[r2SCAN meta-GGA] HfPdSi in Pnma, (210) surface: electron work function = 4.37 eV
[r2SCAN meta-GGA] Mg₃RhSn in Cmcm, (023) slab: electron work function = 3.54 eV
[r2SCAN meta-GGA] Nb3Ni2Si in Fd-3m, (100) surface, no spin: electron work function = 4.64 eV
[r2SCAN+rVV10] ZrGe₂ in Cmcm, (131) slab: electron work function = 4.36 eV
[r2SCAN meta-GGA] HoRuSi2 in P21/m, (10-1) surface: electron work function = 3.40 eV
[r2SCAN meta-GGA] Fe₅Ir in Cmmm, (131) slab: electron work function = 4.90 eV
[r2SCAN meta-GGA] TmFe2B2 in I4/mmm, (001) surface: electron work function = 2.38 eV
[r2SCAN meta-GGA] TaNiP in Pnma, (013) slab, no spin: electron work function = 4.38 eV
[r2SCAN meta-GGA] Sc3Se2S in Immm, (010) surface: electron work function = 2.93 eV
[r2SCAN meta-GGA] VPd₃ in Pm3̄m, (211) slab: electron work function = 4.49 eV
[r2SCAN meta-GGA] Co₂ZnSi in Fm3̄m, (110) slab: electron work function = 4.96 eV
[vdW-DF3-opt2] Nd₂BC in C2/m, (201̄) slab: electron work function = 3.38 eV
[r2SCAN meta-GGA] CaCu5-type SrCu5 in P6/mmm, (20-21) surface: electron work function = 3.23 eV
[r2SCAN meta-GGA] BaCaSn₂ in Cmcm, (130) slab: electron work function = 2.53 eV
[r2SCAN meta-GGA] NbMn in Pm-3m, (111) surface, no spin: electron work function = 3.74 eV
[r2SCAN meta-GGA] Ni₅InAl₄ in P4/mmm, (105) slab, no spin: electron work function = 4.75 eV
[r2SCAN meta-GGA] Rh5CdGa4 in P4/mmm, (110) surface: electron work function = 4.76 eV
[r2SCAN meta-GGA] Y₂Ir₂Al in Immm, (001) slab: electron work function = 2.61 eV
[r2SCAN meta-GGA] Zr3Zn3C in Fd-3m, (110) surface: electron work function = 3.43 eV
[r2SCAN meta-GGA] TiNbCu₂ in P4/nmm, (001) slab: electron work function = 3.89 eV
[r2SCAN meta-GGA] Ca₂Pd₃ in Cmce, (011) slab: electron work function = 3.10 eV
[r2SCAN meta-GGA] low-temperature V₃O₅, (001) slab: electron work function = 4.77 eV
[r2SCAN meta-GGA] Ru₂WSi in P4/mmm, (103) slab: electron work function = 4.91 eV
[DFT (PBEsol)] Hf₃SnC in Cmcm, (130) slab: electron work function = 4.05 eV
[r2SCAN+rVV10] LaRhBi₂ in P4/nmm, (100) slab: electron work function = 3.64 eV
[r2SCAN meta-GGA] V-phase Ti₄Ni₄Si₇, (301) slab, no spin: electron work function = 4.70 eV
[r2SCAN+rVV10] La5RuTe4 in I4/m, (110) surface: electron work function = 3.21 eV
[r2SCAN+rVV10] tetragonal YSi₂, (103) slab: electron work function = 4.35 eV [experiment: YSi2 (phase not stated): work function 3.2 eV (thermionic emission)]
[r2SCAN meta-GGA] V5SiC2 in Cmcm, (010) surface: electron work function = 4.50 eV
[r2SCAN+rVV10] YZr₄N₄ in C2/m, (101) slab: electron work function = 2.86 eV
[r2SCAN meta-GGA] ZrTaC in C2/m, (311̄) slab: electron work function = 4.22 eV
[r2SCAN meta-GGA] La₃MgO in Pm3̄m, (111) slab: electron work function = 3.17 eV